Calculated properties

Formula, System, Theory, Remark, ¹⁷O NMR quadrupolar coupling parameter C_Q [MHz]
amorphous InGaZnO4 of low density (4.75 g/cm³), "O atom (bonded to 1 In, 1 Ga and 1 Zn; 2.64 Å from the defect) at an O vacancy (charge 0; the missing O was bonded to 2 In, 1 Ga and 1 Zn; nearest metals Ga at 2.0 Å, Zn at 2.5 Å, In at 2.6 Å, In at 2.9 Å and Zn at 3.3 Å)", HSE06 on r²SCAN geometries, such values missed their lab check; a learned potential made the glass, 5.43